| formula | space group | system | functional | remark | result |
|---|---|---|---|---|---|
| Au6GeBi2 | P-3m1 | (0001) surface, 17.4 Å film | PET-OMAD-S (machine-learned potential) | - | surface energy 0.74 J/m² |
| tetragonal Ti2Ge | I4/mcm, No. 140 | - | PBEsol | - | density of states within about 0.2 eV of the Fermi level 0.525 states/eV per atom |
| KCN | Pmmn | (001) surface, 21.1 Å film | LDA | - | surface energy 0.46 J/m² |
| YNiSn | P-62m | - | LDA | - | theoretical band gap 0.00 eV |
| scheelite hafnium germanate | - | (101)-oriented surface, thickness t = 4.4 Å | r²SCAN | - | theoretical smallest direct gap 4.244 eV |
| orthorhombic La3SiN3O2 | Fmm2, No. 42 | F_O center (14-fold site), 1-in-8 replacement | LDA | doubtful | net spin moment of the cell 0.002 μB; largest spin moment on one atom 0.000 μB |
| rhombohedral Sr4Te3 | R-3m, No. 166 | (10-11)-oriented surface, thickness t = 11.9 Å | N12-SX | - | theoretical band gap 0.00 eV |
| tetragonal Pu2Ni2Sn | P4/mbm, No. 127 | (100)-oriented surface, thickness t = 3.5 Å | PBEsol | not the ground state | surface energy 1.48 J/m² |
| Ba4MgAgSn4 | Cm | - | PET-OMat-S (machine-learned potential) | - | bulk modulus 30 GPa |
| Ruddlesden–Popper antiperovskite Li7O2Br3 | - | neutral V_O center, 24-atom supercell, elemental reference states | MACE-MPA-0 (machine-learned potential) | - | formation energy 6.18 eV |
| orthorhombic Ag2Rh2Pt5 | Imm2, No. 44 | - | HSE06 | - | volume 15.3 Å³ per atom |
| ZrCo3Si2 | P6/mmm | - | LDA | - | density of states within about 0.4 eV of the Fermi level 0.712 states/eV per atom |